DFT results

Within r²SCAN+rVV10 with HSE06 band edges, a SnS2/WTeS van der Waals heterostructure (remark: this method failed a lab check: barrier for holes) is found to have a VBO (bottom layer relative to the top layer) of 1.310 eV.

a HfS2/Bi2Te2S van der Waals heterostructure was studied in r²SCAN+rVV10 with HSE06 band edges (remark: this method failed a lab check: barrier for holes), where its VBO (bottom layer relative to the top layer) equals 1.160 eV.

Within r²SCAN+rVV10 with HSE06 band edges, an In2Se3-tet/WSe2 van der Waals heterostructure (remark: this method failed a lab check: barrier for holes) is found to have a VBO (bottom layer relative to the top layer) of 0.236 eV.

Within r²SCAN+rVV10 with HSE06 band edges, a WTe2/WSeTe van der Waals heterostructure (remark: this method failed a lab check: barrier for holes) is found to have a VBO (bottom layer relative to the top layer) of 0.033 eV.

Within r²SCAN+rVV10 with HSE06 band edges, a GaS/WSeTe van der Waals heterostructure (remark: this method failed a lab check: barrier for holes) is found to have a VBO (bottom layer relative to the top layer) of 2.155 eV.

Within r²SCAN+rVV10 with HSE06 band edges, an In2Se3-oct/WSTe van der Waals heterostructure (remark: unreliable, as it has next to no gap; this method failed a lab check: barrier for holes) is found to have a VBO (bottom layer relative to the top layer) of 1.157 eV.